monoclinic CrPtS4 (P2/m) by LDA (remark: doubtful: it includes the strain energy of another functional's geometry) → ΔEf -0.48 eV per atom
rhombohedral Fe2Co4PbSi (R-3m), +1% biaxial strain parallel to (0001) by PBE → cell volume per atom 12.8 Å^3/atom